First-principles data

We ran OFR2 on CaYPd5Ge2 (#123) and found that its electronic DOS in a window of about ±0.4 eV centered on the Fermi energy is 0.483 states/eV per atom.